Simulation summary

Within LDA, the monoclinic Ca$_5$MgS$_6$(010) surface in #12 (11.8 Å thick layer) is found to have an ionization energy of 4.64 eV.

orthorhombic RhSi$_2$ in #64 was studied in HSE06 (remark: doubtful), where its N(E) within ~0.4 eV of E$_F$ equals 0.265 states/eV per atom.

triclinic Sc$_4$STe$_5$ in #2 was studied in r2SCAN, where its unit-cell edge length a equals 4.013 Å, its unit cell dimension b equals 8.190 Å and its lattice constant c equals 9.032 Å.

Within PBEsol, a Cr atom occupying a Sc lattice site ($\mathrm{Cr_{Sc}}$) (site 3 of 3) in monoclinic scandium oxide (1/12 substitution) is found to have a total spin magnetic moment of the cell of 3 μ_B and a maximum local spin moment of 2.458 μ_B.

Within r2SCAN, a Lu atom occupying a Ta lattice site ($\mathrm{Lu_{Ta}}$) in WC-type tantalum nitride (1/18 substitution) is found to have a N(E) within ~0.4 eV of E$_F$ of 0.248 states/eV per atom.

Within HSE06, the monoclinic Au$_3$Sn$_2$Sb$_2$(110) surface in #12 (12.1 Å thick layer) (remark: doubtful: it includes the strain energy of another functional's geometry) is found to have a specific surface energy of 0.54 J m-2.

the tetragonal La$_2$YNi(110) surface in #99 (9.8 Å thick layer) was studied in r2SCAN, where its specific surface energy equals 0.76 J m-2.

A Bi atom occupying a Pb lattice site ($\mathrm{Bi_{Pb}}$) in rhombohedral CsPbBr$_3$ (cesium lead bromide) in #167 (1/6 substitution) was studied in r2SCAN (remark: doubtful), where its total spin magnetic moment of the cell equals 0.333 μ_B and its maximum local spin moment equals 0.111 μ_B.